{"compound": "O3-sodium chromite", "space_group": "R-3m", "method": "LDA", "remark": "not the ground state", "largest atomic spin magnetic moment [Bohr magnetons]": 3.030}
{"compound": "KVS2", "space_group": "R3m", "method": "r²SCAN", "largest atomic spin magnetic moment [Bohr magnetons]": 1.877}
{"compound": "Cs₂MnO₂", "space_group": "Ibam", "method": "PBE+U", "largest atomic spin magnetic moment [Bohr magnetons]": 4.460}
{"compound": "Li₄TaCo₃O₈", "space_group": "R-3m", "system": "-4.5% [0001] uniaxial strain, lateral dimensions fixed", "method": "PBEsol", "largest atomic spin magnetic moment [Bohr magnetons]": 2.674, "axial stress under uniaxial loading (tensile positive) [GPa]": -10.92}